DFT results

Calculations on substitutional Al on Ti sites at the (131) twin boundary in C54 TiSi₂ (areal solute density 1.37 atoms/nm², lattice parameters ordered a < b < c) with r2SCAN (remark: not checked against measurements) yield a lowest segregation energy relative to the same kind of site in bulk TiSi₂ (negative if bound) of -0.56 eV.